[LDA] Na3InCo2O6 [C2/m]: electron band mass = 1.86 m0
[PBEsol] alpha2-AlTi3, Mg_Ti, -2.25% biaxial strain in the (0001) plane, 1/18 doping: substitution energy = 1.0 eV
[PBEsol] RbBiO3 [Pm-3m]: calculated band-gap energy = 0.0 eV
[HSE06] Sn4GeSeTe4 [R3m], (11-20) surface, 8.7 Å film: ionization potential = 4.9 eV
[PBE] BrN2ScV2 [No. 187], P_Br, site fraction 1/4: density of states N(E) averaged over approximately E_F ± 0.4 eV = 0.703 states/eV per atom, spin polarisation near the Fermi level = 7.15 %, cell spin magnetic moment = 2.019 Bohr magnetons, maximum local spin moment = 0.469 Bohr magnetons
[PW91] (0 0 1)-oriented Mo2Si6W surface [No. 21], t_film = 6.6 Å: work function = 4.3 eV
[LDA] F4InNa [No. 166]: calculated band-gap energy = 3.7 eV
[PBE] (1 1 0)-oriented L1₀-ordered AgAu surface, t_film = 10.3 Å (remark: doubtful): shortest nearest-neighbor distance = 2.880 Å
[LDA] CdISb3Zn [No. 9]: bulk modulus = 34 GPa
[PET-OMAD-S+D3(BJ) (machine-learned potential)] (1 1 0)-oriented chalcopyrite CuGaSe2 surface, t_film = 5.9 Å: surface energy σ = 0.6 J m⁻²
[LDA] ClI3Pb2 [No. 156], V_I^0 (site 4 of 6), 36-atom host supercell, chemical potentials taken from the elemental phases (remark: doubtful: it includes the strain energy of another functional's geometry): formation enthalpy = 2.8 eV
[PET-OMat-S (machine-learned potential)] Mo4TaTiW2 [No. 166], Hf_Ti, site fraction 1/4: substitution energy = 0.4 eV
[vdW-DF] GeBiSbTe4 [R3m], sheet, 2 layers (remark: doubtful): CBM depth below vacuum = 5.2 eV
[PBE] (10-10)-oriented CoSiTi surface [No. 189], t_film = 15.6 Å: surface energy σ = 2.8 J m⁻²
[PBEsol] (11-20)-oriented hcp Cu surface [No. 194], t_film = 6.4 Å (remark: doubtful: it includes the strain energy of another functional's geometry): surface energy σ = 2.1 J m⁻² [experimental value: Cu (Fm-3m): mean surface energy = 1.78 J/m²]
[PBE+D3(BJ)] CaCuO2 [No. 123]: density of states N(E) averaged over approximately E_F ± 0.4 eV = 0.177 states/eV per atom
[LDA] sudburyite (PdSb), (10-10) surface plane, t_film = 10.5 Å: surface energy σ = 1.0 J m⁻²
[PBE] tetragonal HfO2, In_Hf, site fraction 1/8: a-axis lattice constant = 3.618 Å, c = 5.241 Å, avg. dopant–NN distance (4 neighbors) = 2.142 Å, change in average atomic volume = 1.870 %
[PET-OMat-S (machine-learned potential)] (11-20)-oriented FePd surface [No. 166], t_film = 6.7 Å: surface energy σ = 1.7 J m⁻²
[r2SCAN] (1 0 0)-oriented CdHgSe2 surface [No. 31], t_film = 11.0 Å: CBM depth below vacuum = 4.5 eV
[PBEsol] CHfOTi [No. 160]: a-axis lattice constant = 3.130 Å, c = 15.43 Å
[r2SCAN] (1 1 0)-oriented Fe2NiRu surface [No. 123], t_film = 8.4 Å (remark: doubtful: it includes the strain energy of another functional's geometry): surface energy σ = 2.2 J m⁻²
[PBEsol] AuMgNa4 [No. 97], Li_Mg, site fraction 1/4: a-axis lattice constant = 7.804 Å, c = 5.392 Å, avg. dopant–NN distance (2 neighbors) = 2.700 Å, change in average atomic volume = -1.228 %
[r2SCAN+D3(BJ)] Ga2La [No. 191]: density of states N(E) averaged over approximately E_F ± 0.2 eV = 0.455 states/eV per atom, Fermi velocity averaged over the Fermi surface = 5.314 10⁵ m/s